DFT results

r2SCAN meta-GGA predicts that an In atom (neighbours O at 2.04, 2.09, 2.09 and 2.60 Å; nearest metal Ga at 3.20 Å; 1.72 Å from the defect) at an O vacancy (charge +1; the missing O was bonded to 2 In and 1 Ga; nearest metals In at 1.7 Å, Ga at 1.9 Å, In at 2.3 Å, Ga at 3.7 Å and Ga at 3.7 Å) in am-InGaZnO4 (remark: not checked against measurements; a learned potential made the glass; this method's Ga and In couplings were 30 to 70% too small in two measured radicals; the isotropic part lacks core polarization; this form is never the stable one in HSE06) has a ¹¹⁵In isotropic hyperfine coupling constant of 999 MHz, an A_min(¹¹⁵In) (hyperfine principal value of smallest magnitude) of 935 MHz, a ¹¹⁵In hyperfine coupling tensor principal component (intermediate in magnitude) of 939 MHz and a ¹¹⁵In HFCC (largest-magnitude principal component) of 1123 MHz.